Calculated properties

Within PBEsol+D3(BJ), InS (space group Pnma) (remark: doubtful: it includes the strain energy of another functional's geometry) is found to have an energy relative to the Pnnm structure of 71.57 meV/atom.

Within PBEsol, AgAs2 (space group Pa-3, cubic) (remark: doubtful: it includes the strain energy of another functional's geometry) is found to have an energy relative to the Pnnm structure of -9.73 meV/atom.